When CoSc2SnO6 (P-6m2) is calculated with DFT (PBEsol), the formation energy is -2.29 eV/atom.
We ran r2SCAN+rVV10 on VMoTe4 (P-6m2) (remark: doubtful: it includes the strain energy of another functional's geometry) and found that its formation energy is -0.35 eV/atom.
We ran PET-OMat-S+D3(BJ) (machine-learned potential) on Al₃PAs₂ (P6₃mc, No. 186) and found that its formation energy is -0.45 eV/atom.
When Sn₂CO₆ (C2, No. 5) is calculated with DFT (PBEsol), the formation energy is -1.28 eV/atom.